Computed values

formula; symmetry; case; functional; remark; result
Si3H8 adsorbate on delta-Ni2Si(100) indexed with b < a < c, Ni termination, precovered with Cl at 5.7 nm⁻²; -; A = 1.05 nm²; RPBE//rev-vdW-DF2; "the same calculation in rev-vdW-DF2 missed its lab check on clean surfaces; an adsorbed state may be short-lived; it may split as it lands; an adsorbate has partly split"; weakening of adsorption relative to the clean surface (positive if weaker) 1.81 eV
hydroxylated α-Al2O3(0001), with 15.3 bridging OH per nm²; -; "band of the bend of OH bonded to two Al (mixed with the bend of OH bonded to two Al and Zn; the 4th highest in wavenumber of 4 such; one mode per cell) at the reacting site after the step O-SiMe3* + ZnEt2 → O-ZnEt* + SiMe3Et (earlier: SiMe3(NMe2) binds at O-H and loses NMe2 as HNMe2), 1.4 nm² cell"; r2SCAN+rVV10; "such values missed their lab check in r2SCAN+rVV10; the product may have lower forms; less sure, as it couples to atoms that were held"; harmonic frequency ω 648 cm⁻¹
amorphous InGaO_x (In/Ga = 1/5); -; "O atom (neighbours Ga at 1.90 Å (which has 4 O), Ga at 1.93 Å (4 O), Ga at 1.98 Å (4 O); 3.88 Å from the defect) at an O vacancy (charge +2; the missing O was bonded to 3 Ga; nearest metals Ga at 2.0 Å, Ga at 2.1 Å, Ga at 2.5 Å, In at 3.0 Å and Ga at 3.3 Å)"; r2SCAN with half a core hole; "such values missed their lab check; a learned potential made the glass"; "O K-edge absorption onset shift relative to the same atom without the defect 0.20 eV; O K-edge XANES centroid shift (same atom, with defect minus without) -0.14 eV"
Mg-substituted polar orthorhombic Hf0.75Zr0.25O2 with Mg on 3.12% of cation sites and 1.56% of the O sites vacant to compensate it; -; σ = 0, single SQS configuration, Hf23Zr8MgO63; HSE; not checked against measurements; calculated bandgap (counting any defect levels) 5.3 eV
amorphous InGaZnO4 with a surface OH density of 6.9 nm⁻²; -; "band of the Hf-Cl stretch of Cl bonded to Hf (the lower in wavenumber of 2 such; one mode per cell) at the reacting site before the step O-H* + O-HfCl3* → (O)2HfCl2* + HCl (earlier: HfCl4 binds at O-H and loses Cl as HCl), simulation cell of 1.2 nm²"; rev-vdW-DF2; "not checked against measurements; one small patch, and a learned potential made the glass; less sure, as it couples to atoms that were held"; infrared intensity I⊥ (per cell, field perpendicular to the surface plane) 3.9 km/mol
SnS-type monolayer of Si2SSe (Si and S above, Si and Se below); -; polar shift rotated to zigzag, polar-phase lattice parameters; LDA; "not checked against measurements; the gap closes away from the polar form, so it's sensitive to the k-mesh; the gap closes, so it's sensitive to the k-mesh"; energy measured from that of the polar phase 173.18 meV per 4-atom cell
an extra N atom in amorphous Ta50C25N25; -; in one cell, at the highest saddle of the easiest endless path, with nearby atoms C 1.48, Ta 2.06, Ta 2.06, Ta 2.09 Å away, without zero-point energy; r²SCAN; "not checked against measurements; a cell of the glass isn't fully settled; the settled glass's own saddles weren't calculated, which makes the barrier unsure; a most stable site has a host atom moved to another place, and a lower one may have been missed; exchange with the host's own atoms wasn't searched, and may be easier; for H in metallic glasses such barriers are mostly above the measured ones; a learned potential made the glass"; activation energy for diffusion Qd 3.50 eV
CH3OH* → CH3O* + H* on Cp-precovered Ru(0001) (1.9 Cp/nm²); -; A = 1.59 nm²; RPBE//rev-vdW-DF2; -; reverse activation energy relative to the separately adsorbed products 1.00 eV
baddeleyite (ZrO2); -; substitutional Pd on the Zr site, charge +1, spin 1/2, about C1 symmetry, nucleus: O with 1 Pd at 2.00 Å and 2 Zr at 2.36 to 2.39 Å, with the most spin; r2SCAN on HSE06 geometries; a lower, rearranged state exists; "¹⁷O quadrupole coupling constant -10.2 MHz; local spin population from Voronoi analysis 0.763 electrons"
amorphous In-Ga-Zn-O (In:Ga:Zn = 3:2:1); -; In atom (bonded to 6 O at 2.10 to 2.32 Å), pristine, quenched model 8; r²SCAN; "such values missed their lab check, which had only other elements; a learned potential made the glass"; "¹¹⁵In NQCC (C_Q) -160 MHz; quadrupole asymmetry parameter η 0.49"
a free-standing (101) film of 6 cation layers cut from anatase (I41/amd) TiO2; -; 2×1 cell, bare, doped with 1 Al for Ti and 1 F for O per 39 Å² cell, dopants in the second cation layer; r2SCAN+rVV10; not checked against measurements; "mean effective co-ordination number of aluminum 6.0; mean Al bond distance 1.877 Å; average Bader charge on the aluminum atoms 2.53 e; mean number of cations bound to F 3; mean F bond distance 2.080 Å; average Bader charge on the fluorine atoms -0.83 e"
amorphous InZnO_x (In/Zn = 1/5); -; "O atom (bonded to 1 In and 3 Zn; 3.09 Å from the defect) at interstitial H (charge -1; as a hydroxyl; nearest metals Zn at 2.0 Å, Zn at 2.3 Å, Zn at 2.5 Å, Zn at 2.5 Å and Zn at 2.8 Å)"; r²SCAN; "not checked against measurements; a learned potential made the glass; it may ionize in a larger cell; metals trap two of the electrons, and in HSE06 such forms are almost never as stable as charge +1; without the cell's charged background, about 0.2 eV higher per unit of positive charge; with the core hole its sign may differ"; "O 1s binding energy shift in the initial-state approximation, relative to the O mean in the pristine film 0.18 eV; initial-state ΔBE(O 1s) vs. the same atom without the defect 0.07 eV"
glassy In2O3; -; "O atom (bonded to 4 In; 3.01 Å from the defect) at an O vacancy (charge 0; the missing O was bonded to 4 In; nearest metals In at 1.8 Å, In at 1.9 Å, In at 2.2 Å, In at 2.9 Å and In at 3.5 Å)"; r²SCAN; "such values missed their lab check; a learned potential made the glass; it may ionize in a larger cell"; "¹⁷O C_Q 2.13 MHz; quadrupole asymmetry parameter η 0.73"
O interstitial near the amorphous Al2O3/amorphous InGaZn4O7 interface; -; d = 4.4 Å from interface 1 into a-Al2O3, bonding: 3 Al (q = +2), 4 Al (q = -2); HISS; "one site in one model; the defect moves or rebonds away from this site; its depth differs with its charge; the same calculation in HSE06 missed its lab check"; effective correlation energy U_eff at charge state 0 1.71 eV
4H-SiC; No. 186; interstitial O complexed with substitutional Cl on the C site, 4H polytype, charge -1, on the C site with 4 Si at 1.89 Å, atom: Si with 3 C at 1.86 Å, 1 Cl at 2.31 Å and 2 Si at 2.45 to 2.46 Å, 2.3 Å from the defect; HSE06 ΔSCF on r2SCAN geometries; "such values missed their lab check; the frozen core may make Si's shifts 10 to 20% too large"; "ΔEB(Si 2p) relative to the same site in the perfect lattice -1.65 eV; Si 2p binding energy minus its site-averaged value in the defect-free lattice -1.63 eV"
CdTe; No. 216; under uniaxial tension along [221], all other stress components relaxed; RPBE; not checked against measurements; engineering tensile strain at peak stress 15 %
hydroxylated monoclinic HfO2(001) surface (7.6 bridging OH/nm²); -; "Hf atom (in ClHf; bonded to Cl, and to 4 O of the surface) of the adsorbed product of the step O-H* + (O)2HfCl2* → (O)3HfCl* + HCl (earlier: HfCl4 binds at O-H and loses Cl as HCl, then the grafted group loses Cl as HCl to another O-H), surface coverage 0.95 nm⁻²"; PBEsol ΔSCF on r2SCAN+rVV10 geometries; "not checked against measurements; the product may have lower forms; less sure for a transition metal in a compound"; ΔBE(Hf 4f7/2) vs. gas-phase HfCl4 (reference Hf bonded to 4 Cl) -3.18 eV
C; No. 227; native C interstitial complexed with a substitutional Mg dopant, charge -1, C1 but nearly Cs symmetry, local vibrational mode: the 2nd highest of 2 found about its light atoms, mostly of atoms other than the defect's C; r²SCAN; -; "harmonic frequency ω 1615 cm⁻¹; harmonic mode frequency, ¹²C/¹³C substitution at one C atom near the defect 1585 cm⁻¹"
amorphous In-Ga-Zn-O (In:Ga:Zn = 2:3:1); -; "O atom (bonded to 1 In and 2 Ga; 2.75 Å from the defect) at an O vacancy holding one H (charge -1; as H on metal; the missing O was bonded to 2 In and 2 Ga; nearest metals Ga at 1.8 Å, In at 2.4 Å, Ga at 2.5 Å, In at 3.1 Å and In at 3.3 Å)"; r²SCAN; "not checked against measurements; a learned potential made the glass; it may ionize in a larger cell; metals trap two of the electrons, and in HSE06 such forms are almost never as stable as charge +1; without the cell's charged background, about 0.2 eV higher per unit of positive charge; with the core hole its sign may differ"; "O 1s binding energy shift in the initial-state approximation, relative to the O mean in the pristine film 0.22 eV; initial-state ΔBE(O 1s) vs. the same atom without the defect 0.33 eV"
reaction Mo((CH3)3CN)2(N(CH3)2)2* → Mo((CH3)3CN)2(N(CH3)2)* + N(CH3)2* on Mo(321) precovered with 3.0 N(CH3)2 per nm²; -; A = 1.67 nm²; RPBE//rev-vdW-DF2; any barrier to entering the layer is left out; apparent activation barrier, referenced to the gas-phase reactant 6.61 eV
CH3CH2C* on Ir(100); -; -; optB88-vdW//rev-vdW-DF2; the same calculation in rev-vdW-DF2 missed its lab check; formation energy relative to CH4(g) and H2(g) 1.20 eV
Zr at the coincidence interface of Ir(111) with β-Si3N4(0001); -; one solute atom per 1.60 nm², matched at 25:3 surface cells, rotated by 30°, Si3N4 strained by 3.2% and 3.2%; GGA-PBEsol; "not checked against measurements; an idealized interface, with no sites tried inside the Si3N4"; solute binding energy at the most stable site relative to a substitutional site in bulk Ir, negative if bound -1.97 eV
Ga3AlP4; No. 215; substitutional Li on the Al site, alloy with ordered site occupancies; HSE; "not converged with the cell's size; a charge may not be stable"; "(0/-) thermodynamic transition level above the valence band edge 0.39 eV; (0/-) thermodynamic transition level below the conduction band edge 1.90 eV; (-/2-) thermodynamic transition level above the valence band edge 0.60 eV; (-/2-) thermodynamic transition level below the conduction band edge 1.68 eV"
O vacancy near the interface of SiO2 on the polar faces of 4H-SiC; -; 1.7 Å into amorphous SiO2 from interface 2 (C face, (000-1), of 4H-SiC), site bonded to 2 Si; r²SCAN; "one site in one model; involves a charge that breaks a bond of the interface's own; the same calculation in HSE06 missed its lab check"; ε(0/-1) − E_VBM, 4H-SiC 1.96 eV